First-principles data

We ran r2SCAN meta-GGA on Rh substituting for Zr (RhZr) in baddeleyite (zirconium(IV) oxide) (net spin 1 μB at charge -2 and 0 μB at charge -3) (remark: one charge is never the lowest (negative U)) and found that its mass-weighted displacement ΔQ between the charge states (-2/-3) is 2.32 amu^½ Å and its largest displacement of an atom between the charge states (-2/-3) is 0.22 Å.
When a S substitutional (SSi) in diamond cubic elemental silicon (net spin 0 μB at charge +2 and 1 μB at charge +1) is calculated with r2SCAN meta-GGA, the mass-weighted displacement ΔQ between the charge states (+2/+1) is 0.41 amu^½ Å and the largest displacement of an atom between the charge states (+2/+1) is 0.02 Å.